Computed values

Task: estimate the PBEsol on HSE06 geometries result for Ba on Hf's site next to interstitial H in monoclinic HfO2 (space group P21/c) (charge 0, spin 1/2, about C1 symmetry, nucleus: Hf with 7 O at 1.98 to 2.35 Å, 2.28 Å from the atom with the most spin) (remark: this charge is never the stable one; the isotropic part lacks core polarization).
Answer: A_iso(¹⁷⁷Hf) -15.5 MHz and ¹⁷⁷Hf anisotropic hyperfine parameter b (A∥ = a + 2b) -0.40 MHz